Computed values

Q: What does HSE06 give for tin on the indium site near the interface of a-HfO₂ on a-In₃GaZn₂O₈ (0.9 Å deep in the a-In₃GaZn₂O₈ layer measured from interface 2, bonded to 6 O) (remark: one site in one model; shallow levels aren't counted)?
A: The thermodynamically stable charge state for all Fermi levels in the gap of amorphous In₃GaZn₂O₈ is 1 e.